Relaxed structures from a DFT study of the ligand transfer F* + In(CH3)3 → CH3* + InF(CH3)2, which hands CH3 to a top Li atom (originally bonded to 5 F) on LiF(100)

They can include metastable forms and reference structures, such as a clean host or a free molecule. Learned potentials proposed many of the starting structures, and made any amorphous part.

A slab (C3F75H9InLi75), relaxed in r2SCAN+rVV10 with the first 60 atoms held:
163
Lattice="11.5842 0 0 -5.4514 10.2214 0 0 0 25" pbc="T T F"
F 0 0 6
F 2.726 0.682 6.001
F 5.452 1.363 6.001
F 8.177 2.044 6.001
F -0.681 2.726 6
F 2.045 3.407 6.001
F 4.77 4.088 6
F 7.496 4.77 6
F -1.363 5.451 6
F 1.363 6.133 6.001
F 4.089 6.814 6
F 6.814 7.496 6
F -2.044 8.177 6
F 0.682 8.859 6
F 3.407 9.54 6
Li 7.155 0.34 6.057
Li 9.881 1.022 6.057
Li 1.022 1.703 6.057
Li 3.748 2.385 6.057
Li 6.473 3.066 6.057
Li 9.199 3.748 6.058
Li 0.341 4.429 6.057
Li 3.066 5.111 6.057
Li 5.792 5.792 6.057
Li -3.066 6.473 6.057
Li -0.341 7.155 6.058
Li 2.385 7.836 6.057
Li 5.111 8.518 6.057
Li -3.748 9.199 6.057
Li -1.022 9.881 6.058
Li 0 0 7.998
F 7.155 0.341 8.009
Li 2.725 0.681 7.998
F 9.881 1.022 8.008
Li 5.451 1.363 7.999
F 1.023 1.704 8.008
Li 8.177 2.044 7.998
F 3.748 2.385 8.009
Li -0.682 2.725 7.998
F 6.474 3.067 8.008
Li 2.044 3.407 7.998
F 9.2 3.748 8.008
Li 4.77 4.088 7.998
F 0.341 4.429 8.008
Li 7.495 4.77 7.998
F 3.067 5.111 8.009
Li -1.363 5.451 7.998
F 5.793 5.792 8.008
Li 1.363 6.133 7.998
F -3.066 6.474 8.008
Li 4.088 6.814 7.998
F -0.34 7.155 8.008
Li 6.814 7.495 7.998
F 2.385 7.837 8.009
Li -2.045 8.177 7.998
F 5.111 8.518 8.008
Li 0.681 8.858 7.998
F -3.747 9.199 8.008
Li 3.407 9.54 7.998
F -1.022 9.881 8.008
F -0.001 0.001 9.989
Li 7.155 0.341 9.995
F 2.726 0.682 9.991
Li 9.88 1.022 9.994
F 5.453 1.363 9.99
Li 1.023 1.703 9.995
F 8.178 2.043 9.991
Li 3.748 2.384 9.994
F -0.679 2.73 9.996
Li 6.475 3.065 9.993
F 2.043 3.411 9.996
Li 9.2 3.749 9.996
F 4.767 4.09 9.995
Li 0.338 4.427 9.994
F 7.497 4.769 9.991
Li 3.069 5.108 9.992
F -1.358 5.453 9.997
Li 5.794 5.793 9.992
F 1.361 6.133 9.994
Li -3.066 6.472 9.995
F 4.085 6.813 9.992
Li -0.345 7.156 9.995
F 6.815 7.496 9.99
Li 2.386 7.839 9.993
F -2.041 8.175 9.995
Li 5.113 8.519 9.993
F 0.682 8.854 9.996
Li -3.749 9.2 9.993
F 3.404 9.536 9.994
Li -1.021 9.882 9.996
Li 1.357 6.133 11.948
Li 0 0.001 11.988
F 7.158 0.339 11.976
Li 2.724 0.683 11.989
F 9.879 1.02 11.972
Li 5.454 1.361 11.989
F 1.021 1.705 11.974
Li 8.179 2.043 11.989
F 3.753 2.387 11.973
Li -0.682 2.722 11.989
F 6.475 3.065 11.975
Li 2.044 3.406 11.993
F 9.201 3.749 11.974
Li 4.775 4.086 11.985
F 0.35 4.446 12.002
Li 7.497 4.769 11.987
F 3.05 5.121 11.989
Li -1.359 5.453 12.006
F 5.794 5.788 11.97
F -3.065 6.472 11.975
Li 4.091 6.816 11.987
F -0.326 7.145 12.005
Li 6.814 7.498 11.988
F 2.375 7.821 11.994
Li -2.049 8.18 11.987
F 5.109 8.52 11.971
Li 0.681 8.857 12
F -3.752 9.202 11.97
Li 3.41 9.542 11.987
F -1.022 9.882 11.974
Li 7.154 0.348 13.932
Li 9.883 1.019 13.934
Li 1.024 1.695 13.941
Li 3.748 2.381 13.932
Li 6.475 3.066 13.933
Li 9.189 3.746 13.934
Li 3.118 5.09 13.936
Li 5.8 5.797 13.928
Li -3.076 6.471 13.93
F 4.092 6.811 13.939
Li 2.424 7.879 13.948
Li 5.122 8.515 13.934
Li -3.751 9.201 13.931
Li -1.029 9.89 13.937
F 2.725 0.686 13.983
F 5.451 1.362 13.984
F 8.175 2.044 13.984
F -0.691 2.71 13.964
F 2.057 3.41 13.956
F 4.777 4.088 13.988
Li 0.317 4.366 13.975
F 7.496 4.77 13.981
F -1.362 5.448 13.994
Li -0.402 7.201 13.986
F 6.813 7.493 13.978
F -2.064 8.189 13.954
F 0.692 8.864 13.972
F 3.414 9.543 13.99
F -5.449 10.218 13.981
F 1.36 6.135 14.21
H -0.174 3.697 16.238
H -1.404 7.199 16.297
H -0.225 8.527 16.384
H 1.552 3.37 16.495
H 3.353 7.842 16.484
In 1.169 6.126 16.58
H 3.951 6.178 16.59
C 0.716 4.003 16.791
C -0.481 7.54 16.769
C 3.185 6.867 16.946
H 0.509 3.819 17.849
H -0.688 7.645 17.837
H 3.316 6.987 18.024

A slab (CF74H3Li75), relaxed in r2SCAN+rVV10 with the first 60 atoms held:
153
Lattice="11.5842 0 0 -5.4514 10.2214 0 0 0 25" pbc="T T F"
F 0 0 6
F 2.726 0.682 6.001
F 5.452 1.363 6.001
F 8.177 2.044 6.001
F -0.681 2.726 6
F 2.045 3.407 6.001
F 4.77 4.088 6
F 7.496 4.77 6
F -1.363 5.451 6
F 1.363 6.133 6.001
F 4.089 6.814 6
F 6.814 7.496 6
F -2.044 8.177 6
F 0.682 8.859 6
F 3.407 9.54 6
Li 7.155 0.34 6.057
Li 9.881 1.022 6.057
Li 1.022 1.703 6.057
Li 3.748 2.385 6.057
Li 6.473 3.066 6.057
Li 9.199 3.748 6.058
Li 0.341 4.429 6.057
Li 3.066 5.111 6.057
Li 5.792 5.792 6.057
Li -3.066 6.473 6.057
Li -0.341 7.155 6.058
Li 2.385 7.836 6.057
Li 5.111 8.518 6.057
Li -3.748 9.199 6.057
Li -1.022 9.881 6.058
Li 0 0 7.998
F 7.155 0.341 8.009
Li 2.725 0.681 7.998
F 9.881 1.022 8.008
Li 5.451 1.363 7.999
F 1.023 1.704 8.008
Li 8.177 2.044 7.998
F 3.748 2.385 8.009
Li -0.682 2.725 7.998
F 6.474 3.067 8.008
Li 2.044 3.407 7.998
F 9.2 3.748 8.008
Li 4.77 4.088 7.998
F 0.341 4.429 8.008
Li 7.495 4.77 7.998
F 3.067 5.111 8.009
Li -1.363 5.451 7.998
F 5.793 5.792 8.008
Li 1.363 6.133 7.998
F -3.066 6.474 8.008
Li 4.088 6.814 7.998
F -0.34 7.155 8.008
Li 6.814 7.495 7.998
F 2.385 7.837 8.009
Li -2.045 8.177 7.998
F 5.111 8.518 8.008
Li 0.681 8.858 7.998
F -3.747 9.199 8.008
Li 3.407 9.54 7.998
F -1.022 9.881 8.008
F 0.001 -0.001 9.99
Li 7.161 0.337 9.992
F 2.733 0.682 9.998
Li 9.881 1.023 9.994
F 5.451 1.363 9.987
Li 1.022 1.702 9.994
F 8.171 2.043 9.998
Li 3.742 2.389 9.992
F -0.682 2.725 9.991
Li 6.478 3.073 9.992
F 2.049 3.404 9.997
Li 9.2 3.748 9.995
F 4.772 4.083 9.996
Li 0.341 4.43 9.993
F 7.493 4.765 9.995
Li 3.067 5.112 9.995
F -1.364 5.452 9.991
Li 5.792 5.793 9.994
F 1.362 6.133 9.991
Li -3.065 6.474 9.996
F 4.089 6.814 9.99
Li -0.341 7.154 9.995
F 6.816 7.495 9.99
Li 2.383 7.835 9.994
F -2.04 8.182 9.998
Li 5.111 8.518 9.992
F 0.68 8.865 9.999
Li -3.747 9.199 9.995
F 3.402 9.543 9.997
Li -1.026 9.874 9.992
Li 5.452 1.365 11.908
F 7.131 0.356 12.008
Li 2.724 0.68 12.004
F 9.882 1.018 11.97
F 1.022 1.705 11.971
Li 8.18 2.045 12.002
F 3.772 2.372 12.005
Li -0.68 2.726 11.987
F 6.461 3.046 12.004
Li 2.045 3.406 11.993
F 9.199 3.751 11.972
Li 4.771 4.093 12.002
F 0.341 4.428 11.973
Li 7.497 4.77 11.995
F 3.063 5.11 11.97
Li -1.363 5.45 11.988
F 5.796 5.794 11.971
Li 1.362 6.13 11.986
F -3.066 6.473 11.977
Li 4.088 6.816 11.986
F -0.346 7.152 11.972
Li 6.816 7.497 11.985
F 2.388 7.837 11.97
Li -2.044 8.177 11.999
F 5.11 8.518 11.973
Li 0.681 8.858 12.004
F -3.747 9.194 11.971
Li 3.407 9.54 11.992
F -1.008 9.904 12.012
Li -5.451 10.22 11.985
Li 9.89 1.026 13.927
Li 1.018 1.698 13.927
Li 9.209 3.746 13.93
Li 0.345 4.424 13.93
Li 3.068 5.12 13.927
Li 5.786 5.804 13.928
Li -3.068 6.471 13.934
Li -0.335 7.138 13.927
Li 2.384 7.828 13.925
Li 5.106 8.519 13.928
Li -3.763 9.197 13.928
Li 7.198 0.33 13.979
F 2.691 0.665 13.962
F 8.214 2.049 13.963
Li 3.723 2.418 13.973
F -0.67 2.726 13.982
Li 6.49 3.106 13.971
F 2.043 3.407 13.986
F 4.761 4.127 13.962
F 7.5 4.778 13.989
F -1.36 5.447 13.984
F 1.366 6.121 13.982
F 4.085 6.825 13.98
F 6.81 7.497 13.982
F -2.05 8.168 13.994
F 0.687 8.816 13.959
F 3.408 9.538 13.988
Li -1.05 9.842 13.989
F 6.123 10.219 13.983
C 5.455 1.391 15.115
H 5.804 0.442 15.565
H 4.479 1.499 15.624
H 6.068 2.12 15.674
